Simulation summary

When ScAuAl (space group P-62c) (r2SCAN structure) is calculated with LAK + Boltzmann transport with a constant mean free path (remark: the same calculation in r2SCAN missed its lab check; so anisotropic that a polycrystal's value can lie far from the mean), the apparent carrier concentration from the magnitude of the mean Hall coefficient at 295 K is 0.539 ×10²² cm⁻³ and the Hall mobility at 295 K divided by the mean free path in nm is 4.34 cm² V⁻¹ s⁻¹.
We ran DFT-HSE06 on a defect pair of substitutional In and a Co interstitial in diamond cubic elemental silicon (in its lowest form at each charge) and found that its formation energy relative to the unstrained crystal at -1.5% hydrostatic volume strain, defect charge 0 is 136 meV, its formation energy relative to the unstrained crystal at +1.5% hydrostatic volume strain, defect charge 0 is -133 meV, its change in defect formation energy at -2% biaxial strain in the (001) plane, most favorable orientation, charge state 0 is 222 meV, its change in defect formation energy at +2% biaxial strain in the (001) plane, most favorable orientation, charge state 0 is -229 meV, its E_form(ε = -1%) − E_form(ε = 0), uniaxial σ ∥ [110], q = 0, lowest-energy orientation is 39 meV and its E_form(ε = +1%) − E_form(ε = 0), uniaxial σ ∥ [110], q = 0, lowest-energy orientation is -66 meV.
We ran DFT-r2SCAN on an Al-on-Lu antisite in Al3Lu (space group Pm-3m) and found that its point-defect relaxation volume from a 108-site supercell calculation is -3.1 Å^3 and its Bader charge of the Al antisite atom is 0.21 e.
When a free-standing (100) film of 4 cation layers cut from body-centred tetragonal (P42/mnm) ZnO (indexed on a 5.5 × 5.5 × 3.3 Å cell, bare) is calculated with r2SCAN+rVV10 (remark: not checked against measurements), the average cation Bader charge in cation layer 1 from the surface (averaged over both surfaces) is 1.26 e and the average cation Bader charge in cation layer 2 from the surface (averaged over both surfaces) is 1.27 e.
When an isolated pair of neutral Ar atoms (lowest electronic state found) is calculated with scalar-relativistic r2SCAN, the energy of the HOMO with the atoms 1 Å apart is -2.10 eV, the energy of the HOMO with the atoms 1.1 Å apart is -2.67 eV, the energy of the HOMO with the atoms 1.2 Å apart is -2.66 eV, the energy of the HOMO with the atoms 1.3 Å apart is -2.40 eV, the energy of the HOMO with the atoms 1.4 Å apart is -2.47 eV and the energy of the HOMO with the atoms 1.5 Å apart is -2.32 eV.
When gaseous ReBr4⁻ (quintet, anion of: rhenium tetrabromide) is calculated with ωB97X-D3(BJ), the Hirshfeld charge of the rhenium atom is 0.24 e, the Hirshfeld (stockholder) charge of each Br atom is -0.31 e, the Hirshfeld Nα − Nβ for the Re atom is 3.36 and the integrated spin density on each Br atom (Hirshfeld partitioning) is 0.16.
We ran DFT-PBEsol on polar orthorhombic (Pca21) HfO2 with Ce on 6.25% of the cation sites ((001) film at -2% biaxial strain, one quasi-random Hf30Ce2O64 cell, single domain, axis 1 the long one and 3 along the polarization as counted from fluorite) (remark: not checked against measurements) and found that its effective piezoelectric coefficient d33,f of a clamped film along the film normal is -2.05 pm/V.
When a germanium vacancy close to the interface between SiO2 and Si0.75Ge0.25(001) strained to the Si lattice constant (7.7 Å into the Si0.75Ge0.25 from interface 1, at a site bonded to 1 Ge + 3 Si) is calculated with HISS (remark: one site in one model; the same calculation in HSE06 missed its lab check), the Et − Ev (+1/0), Si0.75Ge0.25 is 0.29 eV.